Simulation summary

Formula & Symmetry & System & Method & Remark & Result \\
\hline
Nb4Rh(11-20) surface & R-3m & 9.1 Å thick & rev-vdW-DF2 & - & N(E) within ~0.2 eV of EF 1.070 states/eV per atom \\
Ca4Cu & Pm-3m & neutral O at an interstitial site, cell size N_atoms = 40 & r²SCAN & doubtful & N(E) within ~0.4 eV of EF 0.875 states/eV per atom \\